Relaxed structures from a DFT study of these cases:
- an As vacancy with added H near the interface of Al2O3 on cation-terminated In0.5Ga0.5As(001)
- an As vacancy near the interface of Al2O3 on cation-terminated In0.5Ga0.5As(001)

They can include metastable forms and reference structures, such as a clean host or a free molecule. Learned potentials proposed many of the starting structures, and made any amorphous part.

A periodic cell (Al58As47Ga28H3In28O98), relaxed in r2SCAN:
262
Lattice="11.849 0 0 0 11.7451 0 0.4268 0.5867 31.418" pbc="T T T"
In 0.476 0.131 0.045
In 6.536 5.636 0.016
Ga 9.11 3.148 0.1
O 7.882 10.599 0.127
Ga 2.664 3.337 0.246
In 11.456 6.599 0.269
In 6.148 0.074 0.455
Ga 2.917 9.187 0.845
Ga 8.988 9.284 0.84
As 4.387 4.768 1.526
As 7.656 1.831 1.661
As 10.262 4.729 1.67
As 7.537 7.487 1.746
As 1.68 1.691 1.829
As 1.557 7.492 1.833
As 10.554 10.803 1.878
As 4.427 10.651 2.003
In 0.053 3.241 3.136
In 5.93 3.291 3.081
Ga 9.029 0.388 3.227
Ga 3.113 6.114 3.2
Ga 8.888 6.101 3.248
In 6.004 8.988 3.287
In 0.086 9.142 3.314
Ga 3.012 0.373 3.396
As 1.689 4.674 4.647
As 7.637 10.572 4.634
As 4.464 1.828 4.725
As 10.307 1.866 4.728
As 7.522 4.659 4.699
As 4.337 7.625 4.748
As 10.298 7.607 4.681
As 1.686 10.575 4.798
In 6.039 0.28 6.147
In 0.095 6.171 6.133
Ga 8.961 9.111 6.141
In 11.89 0.338 6.174
Ga 3.04 3.251 6.163
Ga 8.916 3.26 6.197
In 5.98 6.166 6.182
Ga 3.024 9.116 6.243
As 1.669 1.794 7.634
As 10.318 4.726 7.626
As 7.583 7.666 7.625
As 10.3 10.587 7.631
As 7.581 1.771 7.67
As 4.38 4.708 7.656
As 1.635 7.652 7.675
As 4.411 10.599 7.653
Ga 3.027 0.326 9.101
Ga 8.957 0.305 9.122
In 5.97 3.241 9.138
In 11.897 3.241 9.107
Ga 3.012 6.17 9.102
Ga 8.964 6.206 9.082
In 5.989 9.12 9.12
In 11.881 9.143 9.139
As 4.367 1.774 10.612
As 10.33 1.768 10.602
As 1.64 4.724 10.576
As 7.609 4.735 10.56
As 4.379 7.622 10.565
As 10.31 7.633 10.602
As 7.581 10.591 10.583
As 1.608 10.672 10.588
Ga 2.981 9.135 11.93
Ga 2.945 3.227 12.041
Ga 8.983 3.277 12.038
In 6.03 6.2 12.05
Ga 8.922 9.103 12.037
In 6.025 0.344 12.069
In 11.903 6.15 12.087
In 11.927 0.402 12.192
As 4.332 10.565 13.378
As 7.622 1.858 13.509
As 4.418 4.626 13.475
As 1.597 7.75 13.505
As 10.285 10.55 13.494
As 10.331 4.695 13.59
As 7.576 7.669 13.565
As 1.589 1.985 13.714
Ga 3.349 6.466 14.567
Ga 2.991 12.018 14.826
Ga 8.988 0.345 14.922
In 5.936 9.216 14.925
Ga 8.985 6.185 15.034
In 5.981 3.206 15.076
In 11.693 9.039 15.108
In 11.838 3.498 15.436
As 4.545 1.404 16.326
As 1.612 10.575 16.276
As 7.45 10.804 16.327
As 4.502 7.512 16.398
As 7.708 4.545 16.513
As 10.414 1.553 16.574
As 10.353 7.429 16.684
H 2.809 4.31 17.206
Ga 2.826 8.851 17.521
Ga 8.752 9.111 17.465
In 0.916 5.481 17.61
Ga 3.252 2.843 17.7
In 6.479 6.402 17.803
Ga 8.91 2.788 18.045
In 0.529 0.388 18.075
O 1.481 7.574 18.089
In 6.109 0.369 18.344
O 7.357 8.172 18.374
O 1.682 2.123 18.522
O 7.87 1.484 18.955
O 4.534 3.213 19.001
H 9.627 3.732 19.045
O 3.149 9.837 18.972
O 8.779 10.147 19.107
O 3.528 5.932 19.453
O 4.337 0.655 19.606
O 0.82 4.625 19.613
Al 0.899 8.185 19.62
O 5.869 10.321 19.734
Al 4.721 4.75 19.795
O 6.193 5.769 19.802
O 11.355 9.218 19.792
Al 7.284 9.29 19.766
Al 1.23 2.944 20.018
O 11.718 11.683 19.986
Al 10.204 10.632 20.115
Al 4.112 10.706 20.104
Al 4.436 2.166 20.612
O 11.815 7.01 20.612
Al 8.06 1.445 20.773
O 11.547 2.496 20.771
O 2.246 8.208 20.812
O 6.321 2.137 20.947
Al 3.193 6.757 20.91
O 9.638 0.505 21.099
O 2.668 2.909 21.05
Al 0.522 5.476 21.13
O 7.244 8.192 21.197
O 4.834 3.984 21.406
Al 6.268 6.685 21.354
Al 10.932 8.383 21.429
O 8.61 3.082 21.499
O 9.565 9.624 21.483
Al 11.489 0.832 21.621
O 3.234 10.546 21.74
Al 10.351 3.262 21.894
Al 6.756 3.657 21.93
O 2.185 5.602 21.882
O 4.609 6.919 21.946
O 7.416 11.891 21.947
O 11.01 4.901 22.136
O 4.347 1.117 22.199
Al 2.172 9.187 22.314
O 1.313 0.901 22.372
Al 3.128 4.06 22.409
O 6.986 5.419 22.368
O 9.863 7.399 22.492
Al 8.466 8.576 22.542
O 0.359 9.074 22.498
Al 6.038 1.045 22.626
Al 9.042 11.454 22.801
Al 2.904 11.997 22.839
O 10.916 11.449 23.036
O 11.074 2.313 23.208
O 6.566 2.673 23.38
Al 10.338 5.994 23.423
O 2.881 8.072 23.544
O 1.66 3.738 23.582
O 4.193 4.754 23.68
O 8.571 9.964 23.723
Al 1.12 2.041 23.771
Al 3.838 6.557 23.769
Al 11.884 10.249 23.812
O 8.895 1.158 23.938
O 7.599 7.688 23.862
Al 7.352 5.973 24.036
O 1.873 10.358 24.002
O 9.017 5.165 24.218
O 2.842 1.266 24.352
O 11.786 6.344 24.398
O 6.228 12.182 24.393
Al 7.392 1.753 24.607
Al 1.224 5.095 24.702
O 5.285 6.797 24.736
Al 10.369 1.669 24.869
Al 2.446 8.971 25.013
Al 8.196 8.933 25.132
O 12.142 1.446 25.212
Al 5.083 4.678 25.225
O 6.853 4.794 25.248
O 2.661 5.945 25.226
O 11.07 9.56 25.214
O 6.383 9.539 25.417
O 9.5 7.574 25.56
Al 8.59 4.132 25.699
Al 11.435 7.767 25.668
O 10.286 3.35 25.757
Al 3.732 1.471 25.873
Al 5.425 8.146 25.888
Al 6.112 11.219 25.873
O 4.661 3.042 25.954
O 7.876 2.515 26.07
O 1.287 8.317 26.146
O 3.757 8.767 26.155
O 9.792 0.496 26.265
O 1.074 4.305 26.29
O 4.611 11.819 26.553
O 8.629 9.704 26.713
Al 10.327 10.504 26.685
Al 0.776 1.055 26.828
O 4.568 5.37 26.897
Al 2.655 5.118 26.998
O 11.185 6.577 27.032
O 12.133 11.179 27.048
O 2.43 1.503 27.117
Al 11.457 3.671 27.073
Al 9.419 6.652 27.055
O 6.616 7.468 27.075
O 8.783 5.032 27.246
O 6.982 12.054 27.217
Al 8.503 1.267 27.36
Al 2.63 8.119 27.544
Al 4.891 3.675 27.719
O 11.585 2.077 27.858
O 1.956 6.474 27.953
Al 7.667 8.831 28.044
Al 5.635 6.334 28.114
O 3.136 3.827 28.198
O 10.857 9.455 28.209
Al 12.15 6.22 28.432
O 4.202 7.59 28.357
Al 5.441 12.131 28.355
O 4.943 2.113 28.472
O 8.867 2.662 28.536
O 6.315 4.614 28.454
O 8.901 7.455 28.474
O 6.103 9.707 28.456
Al 0.39 10.432 28.611
Al 3.108 1.975 28.75
Al 8.058 4.216 28.71
O 11.785 4.508 28.669
O 1.99 9.54 28.657
O 9.257 12.046 28.819
O 3.737 11.919 29.148
Al 10.562 1.44 29.211
Al 5.209 8.568 29.421
Al 10.028 8.477 29.461
O 8.473 9.497 29.531
O 6.184 7.104 29.744
O 11.473 7.189 29.673
Al 3.044 10.483 29.745
O 11.769 11.793 29.706
Al 8.087 11.155 29.78
O 6.536 12.038 29.832
O 1.749 2.156 29.916
Al 0.657 3.555 30.012
O 8.345 4.75 30.429
O 10.912 2.697 30.565
O 4.188 9.381 30.575
H 4.14 3.289 30.697
O 1.494 4.679 31.065
O 10.48 8.807 31.188
O 2.144 10.787 31.227

A periodic cell (Al58As47Ga28H3In28O98, charge +4), relaxed in r2SCAN:
262
Lattice="11.849 0 0 0 11.7451 0 0.4268 0.5867 31.418" pbc="T T T"
In 6.555 5.64 0.011
In 0.488 0.114 0.054
Ga 9.117 3.143 0.104
O 7.916 10.61 0.144
Ga 2.679 3.321 0.225
In 11.462 6.613 0.277
In 6.163 0.067 0.462
Ga 2.938 9.167 0.854
Ga 9.011 9.288 0.855
As 4.413 4.747 1.502
As 7.679 1.816 1.661
As 10.288 4.718 1.66
As 7.571 7.471 1.739
As 1.72 1.668 1.818
As 1.582 7.465 1.83
As 10.589 10.791 1.888
As 4.453 10.629 2.001
In 5.953 3.275 3.046
In 0.085 3.222 3.083
Ga 9.056 0.376 3.204
Ga 3.146 6.084 3.165
Ga 8.916 6.074 3.223
In 6.033 8.961 3.253
In 0.122 9.117 3.293
Ga 3.045 0.351 3.373
As 1.728 4.633 4.61
As 7.678 10.534 4.6
As 4.503 1.801 4.7
As 10.35 1.847 4.698
As 7.556 4.624 4.677
As 4.373 7.594 4.719
As 10.333 7.575 4.657
As 1.727 10.546 4.778
In 6.084 0.243 6.077
In 11.923 0.307 6.11
Ga 3.074 3.217 6.105
Ga 8.958 3.228 6.144
In 0.139 6.128 6.062
In 6.019 6.139 6.123
Ga 8.997 9.074 6.086
Ga 3.072 9.084 6.189
As 7.639 1.712 7.62
As 1.711 1.752 7.589
As 4.422 4.669 7.603
As 10.362 4.692 7.583
As 1.693 7.594 7.615
As 7.626 7.625 7.589
As 10.342 10.547 7.584
As 4.472 10.56 7.608
Ga 3.088 0.29 9.003
In 6.018 3.186 9.022
In 11.934 3.194 9.023
Ga 3.073 6.132 9.022
Ga 9.006 6.16 9.006
In 11.921 9.069 9.022
Ga 8.999 0.242 9.051
In 6.037 9.075 9.057
As 4.435 1.733 10.541
As 10.371 1.715 10.549
As 1.684 4.688 10.504
As 7.637 4.677 10.483
As 4.447 7.556 10.529
As 10.353 7.591 10.544
As 1.701 10.561 10.463
As 7.635 10.528 10.556
Ga 3.047 9.068 11.843
Ga 3.059 3.245 11.891
Ga 8.974 3.207 11.915
In 11.997 0.248 11.978
In 6.076 0.301 11.979
In 6.087 6.124 11.986
In 11.972 6.135 11.977
Ga 8.977 9.032 11.972
As 4.427 10.467 13.309
As 10.37 10.487 13.422
As 1.78 1.795 13.475
As 7.63 1.834 13.476
As 4.444 4.609 13.479
As 10.34 4.674 13.472
As 7.678 7.547 13.548
As 1.655 7.698 13.466
Ga 3.369 6.44 14.582
In 11.664 2.879 14.738
Ga 3.107 11.905 14.735
Ga 9.028 0.281 14.76
In 5.967 9.047 14.832
Ga 8.954 5.992 15.028
In 11.82 9.023 15.021
In 6.019 3.22 15.051
As 7.624 10.599 16.133
As 1.618 10.672 16.229
As 4.719 1.251 16.268
As 4.493 7.519 16.449
As 10.319 1.568 16.537
As 7.644 4.566 16.595
As 10.341 7.432 16.611
Ga 2.847 8.979 17.43
Ga 8.78 9.098 17.592
H 1.254 2.889 17.78
In 6.449 6.466 17.905
In 0.287 12.079 18.011
Ga 8.897 2.91 18.068
In 6.542 11.938 18.099
Ga 3.586 1.972 18.154
O 1.459 7.972 18.21
O 1.589 2.308 18.481
In 11.882 6.462 18.539
O 7.332 8.255 18.459
O 7.934 1.541 18.956
O 4.463 3.286 19.028
H 9.746 3.784 19.022
O 2.832 10.003 19.066
O 8.71 10.288 19.116
O 3.433 6.006 19.505
O 3.882 0.854 19.621
Al 1.356 9.036 19.624
O 5.749 10.5 19.639
O 0.668 4.761 19.697
Al 4.62 4.819 19.837
Al 7.201 9.403 19.847
O 11.495 9.4 19.849
O 6.114 5.821 19.852
O 11.66 11.85 19.964
Al 1.127 3.11 20.132
Al 3.977 10.886 20.134
Al 10.175 10.736 20.188
O 11.655 7.009 20.553
Al 8.013 1.5 20.809
Al 4.397 2.284 20.753
O 11.462 2.604 20.819
O 6.27 2.183 20.929
O 2.229 8.288 20.946
Al 3.111 6.802 20.984
O 9.595 0.548 21.142
O 2.589 3.008 21.083
O 7.137 8.285 21.233
Al 0.415 5.569 21.31
O 4.759 4.024 21.446
Al 6.198 6.74 21.429
Al 10.967 8.433 21.42
O 9.534 9.577 21.384
O 8.552 3.134 21.518
Al 11.425 0.957 21.738
O 3.17 10.605 21.752
O 7.367 11.906 21.931
Al 10.271 3.351 21.998
Al 6.719 3.7 21.977
O 2.093 5.672 21.954
O 4.538 6.936 21.994
O 4.325 1.1 22.185
O 10.925 4.969 22.281
O 1.281 0.968 22.4
O 6.916 5.456 22.409
Al 3.044 4.137 22.492
O 9.89 7.468 22.524
Al 8.469 8.595 22.54
O 0.355 9.106 22.538
Al 2.171 9.235 22.467
Al 6.007 1.034 22.682
Al 8.992 11.52 22.865
Al 2.851 12.032 22.892
O 10.875 11.448 23.024
O 11.023 2.297 23.213
O 6.509 2.669 23.39
O 1.599 3.785 23.622
Al 10.245 6.12 23.588
O 2.896 8.124 23.645
O 4.156 4.776 23.733
O 8.574 9.989 23.698
Al 1.114 2.078 23.842
O 7.613 7.71 23.849
Al 3.822 6.589 23.886
Al 11.844 10.276 23.853
O 8.842 1.211 23.96
O 1.866 10.404 24.031
Al 7.219 6.027 24.113
O 8.927 5.199 24.261
O 2.828 1.316 24.371
O 11.784 6.404 24.442
O 6.207 12.178 24.408
Al 7.332 1.781 24.663
O 5.341 6.842 24.729
Al 1.187 5.146 24.774
Al 10.325 1.693 24.932
Al 8.201 8.948 25.13
Al 2.453 9.035 25.109
O 12.108 1.447 25.234
O 11.055 9.582 25.246
Al 5.05 4.585 25.267
O 6.797 4.76 25.269
O 2.642 5.981 25.27
O 6.394 9.544 25.407
O 9.52 7.554 25.527
Al 8.551 4.151 25.727
Al 11.451 7.806 25.729
O 10.269 3.377 25.764
Al 3.711 1.443 25.923
Al 5.438 8.17 25.931
Al 6.097 11.205 25.899
O 4.659 2.985 25.983
O 7.859 2.531 26.107
O 1.287 8.359 26.207
O 3.772 8.778 26.214
O 9.76 0.503 26.27
O 1.062 4.309 26.328
O 4.58 11.777 26.552
O 8.63 9.691 26.715
Al 10.308 10.52 26.733
Al 0.75 1.06 26.864
O 4.557 5.34 26.898
O 2.407 1.49 27.143
Al 11.43 3.683 27.108
Al 2.649 5.108 27.057
O 11.183 6.585 27.054
Al 9.416 6.654 27.058
O 6.629 7.45 27.074
O 12.113 11.183 27.07
O 6.962 12.061 27.218
O 8.769 5.039 27.266
Al 8.481 1.269 27.394
Al 2.633 8.108 27.603
Al 4.889 3.653 27.764
O 11.554 2.082 27.871
O 1.945 6.469 27.989
Al 5.643 6.32 28.124
Al 7.665 8.821 28.058
O 3.135 3.808 28.227
O 10.849 9.451 28.221
O 4.211 7.555 28.378
O 6.081 9.696 28.421
Al 5.437 12.097 28.387
O 4.938 2.081 28.487
O 6.306 4.604 28.474
Al 12.137 6.216 28.464
O 8.903 7.461 28.471
O 8.853 2.655 28.565
Al 12.234 10.422 28.633
Al 8.052 4.213 28.736
O 11.769 4.506 28.698
O 1.984 9.527 28.686
Al 3.103 1.949 28.781
O 9.26 12.029 28.813
Al 10.557 1.43 29.238
O 3.731 11.901 29.164
Al 5.218 8.559 29.426
Al 10.023 8.472 29.477
O 8.456 9.486 29.547
O 6.218 7.112 29.736
O 11.456 7.188 29.692
O 11.764 11.786 29.721
Al 3.043 10.467 29.769
Al 8.107 11.148 29.805
O 6.546 12.008 29.845
O 1.738 2.142 29.932
Al 0.651 3.546 30.035
O 8.35 4.752 30.446
O 10.91 2.687 30.584
O 4.199 9.369 30.58
H 4.157 3.269 30.682
O 1.504 4.665 31.078
O 10.495 8.821 31.195
O 2.151 10.767 31.254

A periodic cell (Al58As47Ga28H3In28O98, charge +4), relaxed in r2SCAN:
262
Lattice="11.849 0 0 0 11.7451 0 0.4268 0.5867 31.418" pbc="T T T"
In 6.563 5.636 0.017
In 0.493 0.106 0.059
Ga 9.123 3.137 0.109
O 7.917 10.604 0.147
Ga 2.689 3.323 0.235
In 11.461 6.61 0.283
In 6.162 0.063 0.46
Ga 2.94 9.166 0.857
Ga 9.014 9.284 0.862
As 4.407 4.762 1.5
As 7.669 1.82 1.655
As 10.279 4.721 1.662
As 7.56 7.478 1.738
As 1.708 1.677 1.817
As 1.574 7.474 1.832
As 10.581 10.8 1.887
As 4.444 10.641 2
In 5.94 3.282 3.042
In 0.073 3.228 3.089
Ga 9.043 0.386 3.202
Ga 3.134 6.095 3.166
Ga 8.903 6.083 3.224
In 6.02 8.971 3.253
In 0.112 9.128 3.294
Ga 3.03 0.363 3.373
As 1.708 4.652 4.607
As 10.311 7.596 4.65
As 7.655 10.555 4.595
As 4.481 1.822 4.695
As 10.326 1.865 4.696
As 7.533 4.642 4.671
As 4.352 7.615 4.716
As 1.706 10.567 4.775
In 6.058 0.265 6.073
In 11.9 0.329 6.109
Ga 3.053 3.241 6.103
Ga 8.931 3.25 6.14
In 0.114 6.15 6.055
In 5.995 6.159 6.119
Ga 8.974 9.098 6.08
Ga 3.048 9.108 6.186
As 7.601 1.745 7.612
As 1.679 1.786 7.582
As 4.392 4.7 7.599
As 10.327 4.728 7.571
As 1.659 7.626 7.604
As 7.594 7.658 7.579
As 4.435 10.596 7.602
As 10.308 10.576 7.577
Ga 3.049 0.328 9.003
Ga 8.962 0.278 9.04
In 5.986 3.222 9.024
In 11.9 3.236 9.009
Ga 3.036 6.168 9.011
Ga 8.969 6.196 8.998
In 6.004 9.114 9.043
In 11.888 9.103 9.014
As 4.393 1.776 10.538
As 10.323 1.768 10.523
As 1.643 4.732 10.492
As 7.597 4.725 10.479
As 4.399 7.609 10.505
As 10.314 7.63 10.534
As 1.644 10.613 10.457
As 7.589 10.575 10.543
Ga 3.003 9.123 11.822
Ga 3.006 3.287 11.887
Ga 8.935 3.251 11.908
In 6.034 0.347 11.979
In 11.939 0.318 11.964
In 6.03 6.179 11.963
In 11.926 6.173 11.97
Ga 8.937 9.08 11.95
As 4.367 10.523 13.295
As 1.607 7.756 13.435
As 10.278 10.582 13.399
As 1.718 1.846 13.464
As 7.58 1.896 13.469
As 4.39 4.673 13.457
As 10.32 4.692 13.47
As 7.617 7.609 13.521
Ga 3.311 6.499 14.562
Ga 3.066 11.979 14.729
Ga 8.937 0.339 14.796
In 11.63 2.911 14.801
In 5.924 9.128 14.816
Ga 8.856 5.989 14.948
In 11.817 9.178 14.937
In 5.948 3.273 15.031
As 1.566 10.778 16.242
As 7.414 10.79 16.176
As 4.602 1.377 16.271
As 4.454 7.576 16.414
As 10.175 7.641 16.408
As 10.276 1.568 16.559
As 7.611 4.583 16.575
Ga 2.849 9.097 17.365
Ga 8.636 9.239 17.453
In 6.418 6.498 17.835
In 0.324 0.505 18.078
Ga 8.867 2.906 18.062
In 6.291 0.346 18.207
Ga 3.433 2.006 18.178
O 1.54 8.053 18.224
O 7.313 8.268 18.4
In 11.483 7.272 18.544
O 1.646 2.052 18.665
O 7.908 1.527 18.953
O 4.447 3.276 19.038
H 9.663 3.799 19.045
O 2.914 10.08 19.062
O 8.748 10.235 19.103
O 4.169 0.823 19.55
H 1.899 5.075 19.581
O 3.263 5.844 19.605
Al 1.486 9.141 19.628
O 11.524 9.204 19.742
O 5.793 10.45 19.69
O 1.001 4.624 19.812
Al 4.617 4.796 19.849
O 6.018 5.899 19.797
Al 7.233 9.372 19.813
O 11.737 11.648 20.027
Al 1.249 2.879 20.177
Al 10.178 10.669 20.162
Al 4.072 10.886 20.171
O 11.65 6.88 20.569
Al 4.486 2.267 20.74
Al 8.053 1.469 20.795
O 11.503 2.527 20.799
O 6.329 2.17 20.939
O 2.263 8.296 20.946
Al 3.109 6.793 21.045
O 9.628 0.497 21.111
O 2.697 2.911 21.177
O 7.199 8.248 21.204
Al 0.476 5.476 21.329
O 4.835 4.016 21.449
Al 6.222 6.731 21.405
O 9.62 9.498 21.366
O 8.601 3.09 21.524
Al 11.018 8.344 21.457
Al 11.453 0.864 21.721
O 3.195 10.594 21.756
O 7.413 11.886 21.935
Al 10.317 3.277 21.985
Al 6.766 3.676 21.984
O 2.123 5.67 22.047
O 4.568 6.926 21.984
O 4.393 1.042 22.161
O 10.971 4.892 22.277
O 1.308 0.923 22.39
O 6.962 5.444 22.372
Al 3.092 4.091 22.53
O 9.925 7.41 22.544
Al 8.508 8.552 22.526
O 0.389 9.091 22.517
Al 2.206 9.232 22.487
Al 6.059 1.007 22.69
Al 9.015 11.503 22.876
Al 2.901 12.037 22.874
O 10.889 11.409 23.032
O 11.065 2.246 23.212
O 6.545 2.647 23.398
O 1.622 3.747 23.633
Al 10.283 6.044 23.578
O 2.919 8.099 23.647
O 4.197 4.75 23.747
O 8.603 9.953 23.674
Al 1.123 2.04 23.834
O 7.633 7.684 23.833
Al 3.833 6.557 23.905
Al 11.864 10.244 23.86
O 8.873 1.193 23.965
O 1.875 10.364 24.045
Al 7.251 6 24.092
O 8.949 5.158 24.249
O 2.863 1.301 24.355
O 11.801 6.362 24.446
O 6.248 12.152 24.411
Al 7.362 1.759 24.675
O 5.357 6.822 24.729
Al 1.21 5.111 24.779
Al 10.353 1.668 24.941
Al 8.218 8.922 25.119
Al 2.465 9 25.12
O 12.135 1.409 25.236
O 11.067 9.547 25.244
Al 5.083 4.57 25.284
O 6.826 4.747 25.263
O 2.66 5.954 25.273
O 6.41 9.519 25.396
O 9.524 7.529 25.538
Al 8.575 4.13 25.73
Al 11.457 7.772 25.734
O 10.296 3.356 25.761
Al 3.733 1.426 25.922
Al 5.453 8.149 25.931
Al 6.121 11.179 25.902
O 4.685 2.967 25.989
O 7.883 2.515 26.115
O 1.296 8.323 26.209
O 3.785 8.747 26.221
O 1.083 4.284 26.336
O 9.777 12.227 26.275
O 4.599 11.757 26.543
O 8.638 9.675 26.705
Al 10.32 10.497 26.735
Al 0.768 1.034 26.871
O 4.573 5.323 26.905
O 2.425 1.473 27.136
Al 11.449 3.663 27.114
Al 2.664 5.086 27.067
Al 9.424 6.635 27.069
O 11.191 6.558 27.06
O 6.638 7.433 27.078
O 12.129 11.156 27.071
O 6.979 12.043 27.218
O 8.784 5.018 27.268
Al 8.498 1.252 27.404
Al 2.644 8.083 27.616
Al 4.906 3.633 27.775
O 11.566 2.059 27.87
O 1.955 6.445 27.995
Al 5.655 6.306 28.135
Al 7.67 8.809 28.054
O 3.153 3.788 28.231
O 10.854 9.434 28.223
O 4.218 7.533 28.391
O 6.08 9.684 28.407
Al 5.448 12.073 28.385
O 4.952 2.059 28.489
O 6.32 4.588 28.479
Al 12.146 6.197 28.475
O 8.908 7.448 28.475
O 8.866 2.641 28.569
Al 0.393 10.402 28.64
Al 8.066 4.198 28.742
O 11.78 4.487 28.702
O 1.992 9.505 28.689
Al 3.116 1.93 28.783
O 9.273 12.016 28.819
Al 10.572 1.414 29.245
O 3.738 11.88 29.154
Al 5.226 8.549 29.428
Al 10.024 8.46 29.481
O 8.457 9.477 29.541
O 6.234 7.106 29.736
O 11.46 7.178 29.694
O 11.775 11.77 29.721
Al 3.049 10.452 29.77
Al 8.116 11.138 29.811
O 6.552 11.989 29.843
O 1.745 2.125 29.926
Al 0.663 3.531 30.043
O 8.361 4.746 30.445
O 10.92 2.673 30.588
O 4.209 9.36 30.584
H 4.161 3.255 30.694
O 1.515 4.66 31.073
O 10.494 8.816 31.195
O 2.155 10.76 31.249
